When the (100) surface of WZnAl<sub>2</sub> (space group No. 119) (5.5-Å-thick slab) is calculated with r²SCAN, the average nearest-neighbor distance is 2.608 Å, the geometric slab thickness excluding atomic radii is 3.760 Å and the shortest interatomic contact is 2.564 Å.
We ran r²SCAN on the (11-20) surface of PbSe (space group No. 194) (4.2-Å-thick slab) and found that its average nearest-neighbor distance is 2.836 Å, its geometric slab thickness excluding atomic radii is 1.887 Å and its shortest interatomic contact is 2.836 Å.
We ran r²SCAN on the (110) surface of CoPS (space group No. 14) (11.3-Å-thick slab) and found that its average nearest-neighbor distance is 2.157 Å, its geometric slab thickness excluding atomic radii is 11.13 Å and its shortest interatomic contact is 2.095 Å.
We ran r²SCAN on the (100) surface of LaRhGeO (space group No. 129) (4.1-Å-thick slab) and found that its average nearest-neighbor distance is 2.288 Å, its geometric slab thickness excluding atomic radii is 3.357 Å and its shortest interatomic contact is 2.284 Å.
When a (10-10) film of Ti6NiAs2 (about 12 Å thick (on the ordered crystal's own axes), with Zr for the outermost Ti) is calculated with GGA-PBEsol, the average nearest-neighbor distance is 2.518 Å, the thickness t measured between outermost atomic centres is 10.82 Å and the minimum distance d<sub>min</sub> from a substitution site to any atom in the rest of the slab is 2.679 Å.
We ran r²SCAN on the (100) surface of LaNiSiN (space group P4/nmm) (3.8 Å film) and found that its average nearest-neighbor distance is 2.039 Å, its geometric slab thickness excluding atomic radii is 2.111 Å and its shortest interatomic contact is 1.801 Å.
We ran r²SCAN on the (100) surface of ZrNi<sub>2</sub>In<sub>5</sub> (space group No. 139) (8.6-Å-thick slab) and found that its average nearest-neighbor distance is 2.702 Å, its geometric slab thickness excluding atomic radii is 7.088 Å and its shortest interatomic contact is 2.495 Å.
We ran r²SCAN on a nanosheet of ordered BiSbSe<sub>0.5</sub>S<sub>0.5</sub>Te<sub>2</sub> and found that its average nearest-neighbor distance is 2.911 Å, its thickness t measured between outermost atomic centres is 7.144 Å, its lattice parameter a is 4.239 Å, its b-axis length is 7.393 Å, its average distance d<sub>avg</sub> from Se to the 6 nearest atoms is 3.063 Å and its average distance d<sub>avg</sub> from S to the 6 nearest atoms is 3.022 Å.
When the (101) surface of BaCaPb (space group No. 129) (13.3-Å-thick slab) is calculated with r²SCAN, the average nearest-neighbor distance is 3.340 Å, the geometric slab thickness excluding atomic radii is 13.04 Å and the shortest interatomic contact is 3.115 Å.
When the (100) surface of CsAlTe<sub>2</sub> (space group No. 140) (13.5-Å-thick slab) is calculated with HSE, the average nearest-neighbor distance is 2.884 Å, the geometric slab thickness excluding atomic radii is 11.97 Å and the shortest interatomic contact is 2.642 Å.
When the (010) surface of Ti5WGe2Si2 (space group Cmmm) (6.5 Å film) is calculated with r²SCAN, the average nearest-neighbor distance is 2.644 Å, the geometric slab thickness excluding atomic radii is 4.411 Å and the shortest interatomic contact is 2.595 Å.
When the (100) surface of Co<sub>3</sub>Ga<sub>2</sub>Ge<sub>2</sub> (space group No. 71) (3.9-Å-thick slab) is calculated with r²SCAN, the average nearest-neighbor distance is 2.352 Å, the geometric slab thickness excluding atomic radii is 2.480 Å and the shortest interatomic contact is 2.301 Å.
We ran HSE on the (001) surface of ZnMoO4 (space group P2/c) (4.9 Å film) and found that its average nearest-neighbor distance is 1.777 Å, its geometric slab thickness excluding atomic radii is 4.145 Å and its shortest interatomic contact is 1.750 Å.
When the (100) surface of Sc<sub>5</sub>SiTe<sub>4</sub> (space group No. 87) (13.6-Å-thick slab) is calculated with r²SCAN, the average nearest-neighbor distance is 2.743 Å, the geometric slab thickness excluding atomic radii is 13.40 Å and the shortest interatomic contact is 2.604 Å.
We ran r²SCAN on the (10-10) surface of NiGe (space group No. 191) (14.3-Å-thick slab) and found that its average nearest-neighbor distance is 2.403 Å, its geometric slab thickness excluding atomic radii is 12.86 Å and its shortest interatomic contact is 2.315 Å.
When the (101) surface of PdZnIn4 (space group P4/mmm) (7.4 Å film) is calculated with r²SCAN, the average nearest-neighbor distance is 2.748 Å, the geometric slab thickness excluding atomic radii is 5.616 Å and the shortest interatomic contact is 2.714 Å.